Calculated properties

gaseous PMe2(OEt); PBE0-D3(BJ); permanent dipole moment: 0.38 D; ε_HOMO: -6.40 eV; calculated HOMO–LUMO gap: 6.29 eV; E_ZPVE: 383.7 kJ mol⁻¹; standard absolute molar entropy, 298 K: 383 J/(mol K); calculated harmonic wavenumber of the strongest IR absorption band: 1134 cm-1
isolated neutral Be–W atom pair, most stable electronic state found, plus sign indicates excess positive charge on the W side; scalar-relativistic r2SCAN; electric dipole moment μ(r = 1.6 Å): 1.07 D; electric dipole moment μ(r = 1.8 Å): 1.55 D; electric dipole moment μ(r = 2 Å): 1.63 D; electric dipole moment μ(r = 2.2 Å): 1.56 D
an isolated pair of neutral N and Si atoms, lowest electronic state found, positive if the Si end is positive; scalar-relativistic r2SCAN; electric dipole moment μ(r = 0.9 Å): 0.73 D; electric dipole moment μ(r = 1 Å): 0.93 D; electric dipole moment μ(r = 1.1 Å): 1.24 D; electric dipole moment μ(r = 1.2 Å): 1.60 D; electric dipole moment μ(r = 1.3 Å): 1.95 D; electric dipole moment μ(r = 1.4 Å): 2.26 D
gaseous Al(MeCp)Me, name: methyl(methylcyclopentadienyl)aluminium; ωB97M-V without VV10//ωB97X-D3(BJ); total dipole moment: 1.20 D